First-principles data

Q: What does DFT-r2SCAN give for trigonal Co3 Fe2 Ge1 [P-3m1]?
A: The magnetization M is 1.82 μ_B/atom.

Q: What does r2SCAN+rVV10 give for Ca3PbTi4O12 [Pm]?
A: The atomic volume is 11.4 Å³/atom.

Q: What does TASK give for clinohedrite (CaZnSiO4·H2O)?
A: The TASK-calculated energy separation between the lowest direct gap and the fundamental gap is 0.00 eV.

Task: estimate the DFT-r2SCAN result for tetragonal C1 Ca2 [P4/mmm].
Answer: compression modulus 29 GPa

Q: What does DFT-HSE06 give for tetragonal ordered ZnTe0.2Se0.8 [I-4m2]?
A: The theoretical band gap Eg is 2.13 eV.

Q: What does r2SCAN+rVV10 give for the (1 0 -1) face of monoclinic Cl1 I3 Nb1 [C2/m]?
A: The surface energy σ is 0.16 J m-2.

Task: estimate the AMSET without the carriers' screening of phonons (r2SCAN's bands fitted to HSE06's, with spin-orbit coupling) result for monoclinic InTaO4.
Answer: polar optical phonon (POP) fraction of intrinsic hole scattering at 600 K 97 %, p-type power factor anisotropy at 600 K (AMSET, best-axis peak over worst-axis value at the same doping) 2.1, peak thermoelectric power factor (PF) for holes along the most favorable axis calculated with AMSET at 600 K 5.9 μW/(cm K²), AMSET electrical conductivity at 600 K for a hole concentration of 10¹⁹ cm⁻³ 1 S/cm and μp from AMSET at 600 K and 10¹⁹ holes/cm³ 1 cm²/(V s)

Task: estimate the DFT-r2SCAN result for orthorhombic Ca2 Cd1 O4 Sr1 [Cmmm].
Answer: shear elastic modulus 61 GPa and Young's modulus E 156 GPa

Q: What does DFT-r2SCAN give for orthorhombic Cu2 Sn1 Th2 [Cmmm]?
A: The mass per unit volume is 10.28 g/cm^3, the E_compound − E_competing phases is 5 meV atom⁻¹, the atomization energy per atom is 4.96 eV/atom and the N(EF) is 0.80 per eV per atom.

Task: estimate the DFT-r2SCAN result for tetragonal Ag1 P1 Pd5 [P4/mmm] (spin-orbit: if heavy).
Answer: r2SCAN square-wire resistivity ρ (w = 8 nm, T = 300 K, any SOC correction included) 24.1 μΩ cm

Q: What does DFT-r2SCAN give for the (0 0 1) face of triclinic N3 Sr1 W1 [P1]?
A: The surface energy σ is 0.80 J m-2.

Task: estimate the DFT-r2SCAN result for monoclinic B1 Ho2 Pt8 [Pm] (remark: 4f moments left out).
Answer: magnetization M 0.00 μ_B/atom

Q: What does r2SCAN+rVV10 give for orthorhombic Bi2 Sn1 Sr2 [Immm]?
A: The ΔHf is -0.78 eV/atom.

Q: What does time-dependent LDA give for Al2AsP [P-4m2]?
A: The energy of the dominant peak in the electron energy-loss spectrum from time-dependent DFT is 16.1 eV.

Q: What does DFT-r2SCAN give for Hf2CuGa3 [Cm]?
A: The bandwidth of hyperbolic dispersion is 0.00 eV, the chroma is 3, the L* colour parameter is 74, the red–green coordinate a* is 2, the b* is -2 and the smallest principal plasma frequency ħω_p is 3.06 eV.

Q: What does DFT-r2SCAN give for YBi3O6 [R-3]?
A: The mass per unit volume is 7.79 g/cm^3, the E_compound − E_competing phases is 88 meV atom⁻¹ and the atomization energy per atom is 4.66 eV/atom.